Calculated properties

Crystal  Case  Method  Remark  Result
freestanding HfO₂ membrane with (101) faces and 12 cation layers, derived from the polar oIII polymorph (Pca2_1)  [001] polar axis, 1×2 in-plane supercell, 1 extra O²⁻ on the positive surface and 1 missing from the negative surface per 73 Å²  r2SCAN on r2SCAN+rVV10 geometries  not checked against measurements; the bare film is only metastable  energy change from the bare film (per pair of charges put on the faces, negative if favorable) -2.944 eV
hydroxylated α-cristobalite SiO₂(101) (single silanols, 4.9 OH/nm²)  N atom (in a molecule with no bond to the surface; bonded to H, N and C; accepting an H bond from O) of intact adsorbed tBuNHNH2, at a coverage of 0.61/nm²  r2SCAN ΔSCF on r2SCAN+rVV10 geometries  its lab check passed, but had no case like this  core-level N 1s binding energy (from the vacuum level of the adsorbate-free surface, calibrated to one measured line) 406.06 eV